Na2MgZnSTe2 (Cm) by r2SCAN (remark: doubtful) → hole mass (harmonic mean over directions) 0.574 m_e
MgAl2Se4 (Cccm, orthorhombic) by TASK (remark: doubtful) → hole mass (harmonic mean over directions) 0.579 m_e